DFT results

compound  space group  system  method  remark  substitutional energy [eV]
ZrW4O12  I4/mmm  Nb substituting for W, 1 in 8  PET-MAD-S 1.6 (machine-learned potential)  -  -2.2
WAl5  C2/c, #15  Ta replacing W (TaW), 1 in every 6 substituted  SevenNet-0 (machine-learned potential)  -  -0.2
Cu3Au-type Mn3Ge  -  Re replacing Mn (ReMn), 1 in every 24 substituted  r²SCAN  -  0.2
zircon (ZrSiO4)  -  Cd replacing Si (CdSi), 1 in every 6 substituted  TM  doubtful: it includes the strain energy of another functional's geometry  11.0
Pt2PdAl  Fmmm, #69  Sn replacing Al (SnAl), 1 in every 8 substituted  HSE  -  1.1
Ca2AgAl7  P-4m2, #115  Li replacing Ag (LiAg), 1 in every 4 substituted  MACE-MPA-0 (machine-learned potential)  -  0.3
ZrAu2Al  Fm-3m  Ti substituting for Zr, 1 in 8  TM  doubtful: it includes the strain energy of another functional's geometry  0.4
YSc2AlN4  Cmmm, #65  P replacing N (PN) (next to 1 Al, 4 Sc and 1 Y), 1 in every 16 substituted  r²SCAN  -  3.3
Ca3Mg7In4  P-1  Y substituting for Ca (18-fold site), 1 in 6  optPBE-vdW  doubtful: it includes the strain energy of another functional's geometry  0.0
In4HgSeTe2  P2/m, #10  Ga replacing Hg (GaHg), 1 in every 4 substituted  HSE  -  0.2
SrSc2O4  Cmcm, #63  La replacing Sr (LaSr), 1 in every 6 substituted  HSE  -  0.0
Sc4Ge2O  I4/mmm, #139  In replacing Ge (InGe), 1 in every 10 substituted  r²SCAN  -  1.1
LaPtGe2  P21/m, #11  Ga replacing Ge (GaGe) (3-fold site), 1 in every 16 substituted  PET-MAD-S 1.6 (machine-learned potential)  -  0.1
Fe2Pd3Ni3  Pmmm, #47  Zn replacing Ni (ZnNi) (site 2 of 3), 1 in every 12 substituted  GGA-PBEsol  -  -0.4
pyrite-type RuO2  -  Hf replacing Ru (HfRu), 1 in every 8 substituted  HSE  -  -6.2
Mg3Cd2Zn3O8  Pm  Li substituting for Zn (site 3 of 3), 1 in 6  PET-MAD-S 1.6 (machine-learned potential)  -  1.1